Within DFT-r2SCAN, a Zn atom (bonded to 4 O at 1.90 to 2.07 Å) in amorphous InGaZnO4 generated with a cooling rate of 270 K/ps (quenched sample no. 1, free of defects) (remark: such values missed their lab check; a learned potential made the glass) is found to have a QCC C_Q for Zn-67 of -24.5 MHz and a quadrupolar asymmetry parameter η_Q of 0.77.